Calculated properties

Ge(001)-(2×1):H, reaction Si2H6(g) + H* → SiH3* + SiH4(g) (exchange with a surface group; the two bonds swap partners) at a surface Ge atom, 2.56 nm² simulation cell by RPBE//r²SCAN+rVV10 (remark: not checked against measurements) => forward reaction barrier from the adsorbed state 2.08 eV, relative energy of the transition state (zero = separated reactants) 2.45 eV, energy barrier of the reverse surface reaction, from adsorbed products 2.48 eV, overall energy barrier including desorption (largest rise from any state to a later one) 2.45 eV
methylated a-SiO2 (SiOCH model, 2.8 Si-CH3/nm², 1.4 OH/nm²) after the reaction O-H* + WF6 → O-WF5* + HF, reaction WF5* + H2 → WHF4* + HF, 1.45 nm² periodic slab model by optB88-vdW//r²SCAN+rVV10 (remark: not checked against measurements; one patch of a glass that a learned potential made; the slab may have a lower form) => transition-state energy relative to the adsorbed state 1.87 eV, ΔE_TS (vs. separated reactants) 1.73 eV, ΔE_rxn (separated reactants → adsorbed products) 1.36 eV, reaction energy between isolated reactants and isolated products 1.67 eV, gaseous product desorption energy 0.31 eV
bare Ru(0001), etch step CH3Cl(g) → CH3 (on 3 Ru) + Cl (on 3 Ru) (CH3Cl breaking its C-Cl bond), 1.01 nm² cell by r²SCAN+rVV10 (remark: not checked against measurements) => intrinsic barrier from the adsorbed state 0.62 eV, apparent activation barrier relative to the separated reactants -0.17 eV, reverse barrier 2.72 eV, max_(i<j) (E_j − E_i) along the reaction path 0.62 eV
W(110)-(2×1)-O surface (0.5 ML, threefold hollow sites), reaction SiMe3(NMe2) → SiMe3* + NMe2* (dissociative adsorption), 1.13 nm² simulation cell by RPBE//r²SCAN+rVV10 (remark: r2SCAN+rVV10 missed its lab check on barriers) => forward reaction barrier from the adsorbed state 1.19 eV, relative energy of the transition state (zero = separated reactants) 1.96 eV, reverse barrier 1.33 eV, ΔE‡_overall, largest rise from any state to a subsequent one 1.96 eV
stepped (000-1) surface of 4H-SiC (bilayer step height), all other surface sites capped by H, reaction C3H8(g) → CH(CH3)2* + H* (dissociative adsorption) at two neighbouring atoms of a step's edge (bare Si and bare Si), 2.62 nm² simulation cell by HSE06-D3(BJ)//r²SCAN+rVV10 (remark: r2SCAN+rVV10 missed its lab check on barriers; a spin crossing wasn't calculated; a structure isn't fully relaxed) => forward reaction barrier from the adsorbed state 0.93 eV, ΔE‡_overall, largest rise from any state to a subsequent one 0.93 eV
otherwise H-covered Si(001) with a (2×1) reconstruction, reaction H* + Br* → HBr(g) (recombinative desorption) at the two atoms of one dimer (Si-H and Ge-Br), 2.36 nm² simulation cell by ωB97M-V//r²SCAN+rVV10 with a CCSD(T) cluster correction (remark: r2SCAN+rVV10 missed its lab check on barriers; the saddle may be that of another motion) => activation barrier 2.51 eV, energy barrier of the reverse surface reaction, from adsorbed products 0.00 eV, overall energy barrier including desorption (largest rise from any state to a later one) 2.71 eV
silicon-rich hydrogenated amorphous silicon nitride (SiN:H) with 13% H (modelled as Si52N56H16), reaction Si-N + H2O → Si-OH + H-N of one molecule with one Si-N bond, mean over 3 typical bonds by rev-vdW-DF2 on r²SCAN+rVV10 geometries (remark: barely checked against measurements; the glass is a bond-switching model; probably about 0.2 eV too low, to judge by coupled cluster on molecules; many such bonds gave no path; at some sites the attacked bond doesn't fully break; at some sites it includes the molecule's move from another atom, where it may react more easily) => E_act with respect to the molecule's most favorable state next to the bond 1.84 eV
Si(001)-(2×1):H with one Sn atom in the nearest like top-layer position not directly bonded to the reaction site, which is itself not part of the H coverage, reaction Cl* + H* → HCl(g) (recombinative desorption) at the two atoms of one dimer (Si-Cl and Si-H), 2.36 nm² simulation cell by r²SCAN+rVV10 (remark: this method missed its lab check on barriers; no saddle was found) => activation barrier 3.07 eV
otherwise clean GaAs(110) surface, reaction C2H5* → H* + C2H4(g) (β-hydride elimination; the group's β H atom goes to a surface As atom that is bonded to its site) at two bonded surface atoms (Ga-C2H5 and bare As), 1.35 nm² simulation cell by rev-vdW-DF2//r²SCAN+rVV10 (remark: not checked against measurements) => activation barrier 1.55 eV, energy barrier of the reverse surface reaction, from adsorbed products 0.44 eV, overall energy barrier including desorption (largest rise from any state to a later one) 1.55 eV
Si(100)-(2×1), with one OH and one H on each dimer, and every OH on the same side of the row, etch step (*Si)2(*SiH)Si(OH) + HF(g) + H2O(g) → (*Si)(*SiH)SiF(OH) + *SiH + H2O(g) (HF breaking the Si-Si back bond, with H2O as the proton's relay), 1.18 nm² cell by r²SCAN+rVV10 (remark: this method missed its lab check on barriers; a higher saddle may lie on the way) => intrinsic barrier from the adsorbed state 1.84 eV, apparent activation barrier relative to the separated reactants 0.36 eV, transition-state energy relative to the adsorbed products 1.92 eV
bare Mo(110), reaction Mo(MeCp)(CO)2(NO) → Mo(MeCp)(CO)2* + NO* (Mo(MeCp)(CO)2(NO) = dicarbonyl(methylcyclopentadienyl)(nitrosyl)molybdenum), 1.12 nm² cell by r²SCAN+rVV10 (remark: this method missed its lab check on barriers; the adsorbed molecule has a nearly broken bond) => transition-state energy relative to the adsorbed state 1.80 eV
amorphous Al2O3 with 7.2 OH per nm², reaction TiCl4 → TiCl3* + Cl*, 1.11 nm² cell by optB88-vdW//r²SCAN+rVV10 (remark: r2SCAN+rVV10 missed its lab check on barriers; an unconfirmed saddle; one patch of a glass that a learned potential made; other bonds change too; the saddle may be that of another motion; the slab has a lower form) => transition-state energy relative to the adsorbed state 0.39 eV, ΔE_TS (vs. separated reactants) -1.12 eV
hydroxylated monoclinic ZrO2 (001) slab, 7.5 bridging OH per nm², etch step *Zr + *OH + HF(g) → *Zr-F + H2O(g) (HF turning OH into H2O), in-plane supercell area: 1.07 nm2 by ωB97M-V//r²SCAN+rVV10 (remark: not checked against measurements) => intrinsic barrier from the adsorbed state 0.06 eV, apparent activation barrier relative to the separated reactants -0.40 eV, transition-state energy relative to the adsorbed products 0.39 eV
hydrogenated amorphous silicon carbonitride (SiCN:H) with 39% H (modelled as Si36N22C28H54), reaction Si-C + H2S → Si-SH + H-C of one molecule with one Si-C bond, at the bond with the lowest transition state found by rev-vdW-DF2 on r²SCAN+rVV10 geometries (remark: barely checked against measurements; the glass is a bond-switching model; probably about 0.2 eV too low, to judge by coupled cluster on molecules; a higher saddle may lie on the way) => E_act with respect to the molecule's most favorable state next to the bond 1.09 eV
bare bixbyite In2O3(111) surface, ligand transfer O* + TiF4 → O-TiF3* + F*, which hands F to a top In atom (originally bonded to 5 O), in-plane supercell area: 1.78 nm2 by HSE06-D3(BJ)//r²SCAN+rVV10 (remark: not checked against measurements; a higher saddle may lie on the way; the ligand ends on another atom) => intrinsic barrier from the adsorbed state 0.53 eV, apparent activation barrier relative to the separated reactants -1.39 eV, reverse barrier 0.14 eV
Si44N62H26 supercell representing amorphous SiN:H with 20 at% H, reaction Si-H + NH3 → Si-NH2 + H2 of one molecule with one Si-H bond, one representative site, reacting bond 1.48 Å, attacked Si coordinated by H (1.48 Å) and 3 N (1.73, 1.74, 1.81 Å), leaving H by 1 Si by PBE0-D3(BJ) on r²SCAN+rVV10 geometries (remark: barely checked against measurements; the glass is a bond-switching model; probably about 0.2 eV too low, to judge by coupled cluster on molecules) => E_act with respect to the molecule's most favorable state next to the bond 1.98 eV
β-Si3N4(0001) surface with 6.0 NH2/nm² and 6.0 NH/nm², reaction N-Hf(NEtMe)3* + NH3 → N-Hf(NH2)(NEtMe)2* + HNEtMe (co-reactant's ligand exchange; following N-H* + Hf(NEtMe)4 → N-Hf(NEtMe)3* + HNEtMe; the grafted Hf is bonded to one NH and one NH2 of the surface), 1.50 nm² simulation cell by HSE06-D3(BJ)//r²SCAN+rVV10 (remark: r2SCAN+rVV10 missed its lab check on barriers) => forward reaction barrier from the adsorbed state 1.02 eV, relative energy of the transition state (zero = separated reactants) 0.31 eV, energy barrier of the reverse surface reaction, from adsorbed products 0.31 eV
bare Cu2O(111), ligand transfer O* + Hacac → O-H* + acac*, which hands acac to a top Cu atom (originally bonded to 1 O), 1.24 nm² cell by RPBE//r²SCAN+rVV10 (remark: not checked against measurements) => intrinsic barrier from the adsorbed state 0.09 eV, apparent activation barrier relative to the separated reactants -0.33 eV, reverse barrier -0.01 eV
amorphous HfO2 surface with an OH density of 6.7 nm⁻², reaction O-H* + SiMe3Cl → O-SiMe3* + HCl (SiMe3Cl = chlorotrimethylsilane), 1.19 nm² periodic slab model by r²SCAN+rVV10 (remark: this method missed its lab check on barriers; a lower path may exist; one patch of a glass that a learned potential made) => transition-state energy relative to the adsorbed state 0.93 eV, ΔE_TS (vs. separated reactants) 0.07 eV
2×2 Ga adatom structure of clean GaN(000-1), reaction C3H8(g) → CH(CH3)2* + H* (dissociative adsorption; CH(CH3)2 goes to the Ga adatom and H to the N rest atom) at an adatom and the nearest rest atom (bare Ga and bare N), 1.05 nm² simulation cell by RPBE//r²SCAN+rVV10 (remark: r2SCAN+rVV10 missed its lab check on barriers) => forward reaction barrier from the adsorbed state 1.29 eV, relative energy of the transition state (zero = separated reactants) 1.48 eV, reverse barrier 3.42 eV, ΔE‡_overall, largest rise from any state to a subsequent one 1.48 eV
adsorbate-free Si(001)-(2×1) strained biaxially by −1.5% in the surface plane, reaction In (second layer) + Si (top layer) → In (top layer) + Si (second layer) (direct exchange between the top two layers; the two bonded atoms swap places directly, with no adatom or vacancy to help), 2.29 nm² simulation cell by RPBE//r²SCAN+rVV10 (remark: not checked against measurements; the surface rearranged as it relaxed) => activation barrier 0.53 eV
clean 2×1 surface of pseudomorphic Si0.75Ge0.25(001) with the Si in-plane lattice parameter (in-plane strain −1.0%), reaction GeH4(g) → GeH3* + H* (dissociative adsorption) at the two atoms of one dimer (bare Si and bare Si), 2.36 nm² simulation cell by rev-vdW-DF2//r²SCAN+rVV10 (remark: r2SCAN+rVV10 missed its lab check on barriers; one random arrangement of the alloy) => forward reaction barrier from the adsorbed state 0.39 eV, relative energy of the transition state (zero = separated reactants) 0.03 eV, reverse barrier 2.13 eV
a-Si2N2O with coverages of 1.7 nm⁻² for NH2, 3.4 nm⁻² for OH and 3.4 nm⁻² for NH, etch step (*O)SiF3 + HF(g) → *OH + SiF4(g) (HF breaking the last Si-O back bond; once the site has reacted with 2 HF; the site also has a dative bond to *NH2), at the Si that starts bonded to F at 1.64, F at 1.64, F at 1.67, N at 1.75 and O at 1.77 Å, whose 1.77 Å bond breaks, 1.18 nm² cell by r²SCAN+rVV10 (remark: this method missed its lab check on barriers; a higher saddle may lie on the way; its edge-sharing tetrahedra may be unusually reactive; one patch of a glass that a learned potential made; one site of one small amorphous model; the reference surface relaxed to a lower form; the saddle covers only a later part of the step; the surface is metastable, as it has a lower form) => ΔE‡ relative to the adsorbed reactants 1.73 eV, transition state energy E_TS referenced to the free reactants 0.99 eV
clean Si(001)-(2×1) with one As atom in the nearest equivalent top-layer site not bonded to the reaction site, reaction Si2H6(g) → Si2H5* + H* (dissociative adsorption) at the two atoms of one dimer (bare Si and bare Si), 2.36 nm² simulation cell by rev-vdW-DF2//r²SCAN+rVV10 (remark: r2SCAN+rVV10 missed its lab check on barriers) => forward reaction barrier from the adsorbed state 0.26 eV, relative energy of the transition state (zero = separated reactants) -0.32 eV, reverse barrier 2.06 eV, ΔE‡_overall, largest rise from any state to a subsequent one 0.26 eV
amorphous GeS2, reaction S-S + HF → S-F + H-S of one molecule with one S-S bond, at the bond with the lowest transition state found by r²SCAN on r²SCAN+rVV10 geometries (remark: barely checked against measurements; a learned potential made the glass; probably about 0.2 eV too low, to judge by coupled cluster on molecules) => E_act with respect to the molecule's most favorable state next to the bond 2.19 eV
amorphous SiO2 (OH/Si = 1/6, modeled as Si36O75H6), reaction Si-O + HCl → Si-Cl + H-O of one molecule with one Si-O bond, at a typical Si–O–Si linkage of 132°, breaking bond 1.64 Å, target Si bonded to 4 O, leaving O to 2 Si by r²SCAN+rVV10 (remark: barely checked against measurements; the glass is a bond-switching model; probably about 0.2 eV too low, to judge by coupled cluster on molecules; the highest of 2 saddles) => E_act with respect to the molecule's most favorable state next to the bond 1.90 eV
hydroxylated anatase TiO2(001) (4.7 terminal OH nm⁻²), reaction O-H* + SiCl4 → O-SiCl3* + HCl (first ligand exchange), 1.28 nm² simulation cell by HSE06-D3(BJ)//r²SCAN+rVV10 (remark: r2SCAN+rVV10 missed its lab check on barriers; a lower path may exist; a more strongly bound state lies off this path; the saddle covers only part of the step) => forward reaction barrier from the adsorbed state 0.79 eV, overall energy barrier including desorption (largest rise from any state to a later one) 0.79 eV
uncovered MgO (100) crystal face, etch step SOCl2(g) → Cl (on 1 Mg) + SOCl (on 2 Mg and 1 O) (SOCl2 breaking its S-Cl bond), lateral cell size: 1.41 nm² by HSE06-D3(BJ)//r²SCAN+rVV10 (remark: not checked against measurements; a lower path may exist) => ΔE‡ relative to the adsorbed reactants 0.75 eV, transition state energy E_TS referenced to the free reactants -0.15 eV, reverse barrier 1.59 eV, effective activation energy E_a,eff (greatest rise from any state to any later state) 0.75 eV
bare C54-TiSi2(001) slab, reaction Ru(cymene)(chd) → C16H21Ru* + H* (by C-H scission; Ru(cymene)(chd) = (1,3-cyclohexadiene)(p-cymene)ruthenium), 1.57 nm² periodic slab model by RPBE//r²SCAN+rVV10 (remark: r2SCAN+rVV10 missed its lab check on barriers; a higher saddle may lie on the way; the adsorbed molecule has a nearly broken bond; the slab has a lower form) => transition-state energy relative to the adsorbed state 0.33 eV
Sc2O3 in non-crystalline form, reaction Sc-O + H2O → Sc-OH + H-O of one molecule with one Sc-O bond, one typical site: 2.31 Å bond, attacked Sc with 7 O neighbors, leaving O with 4 Sc neighbors, angles to the bond 90°, 100° and 132° by PBE0-D3(BJ) on r²SCAN+rVV10 geometries (remark: barely checked against measurements; a learned potential made the glass; other bonds change too; probably about 0.2 eV too low, to judge by coupled cluster on molecules; the search is unsure in glasses with a metal; includes the molecule's move from another atom, where it may react more easily; a higher saddle may lie on the way) => E_act with respect to the molecule's most favorable state next to the bond 0.82 eV
bare copper(111), reaction SiPh(OMe)3 → SiPh(OMe)2* + OMe* (SiPh(OMe)3 = trimethoxy(phenyl)silane), 1.48 nm² periodic slab model by optB88-vdW//r²SCAN+rVV10 (remark: r2SCAN+rVV10 missed its lab check on barriers) => transition-state energy relative to the adsorbed state 1.07 eV, ΔE_TS (vs. separated reactants) 0.18 eV
AlN(10-10) clean surface, reaction Ge (adatom) + Al (top layer) → Ge (top layer) + Al (adatom) (an adatom's exchange into the top layer), 1.23 nm² simulation cell by r²SCAN+rVV10 (remark: not checked against measurements) => activation barrier 2.47 eV, reverse barrier 1.16 eV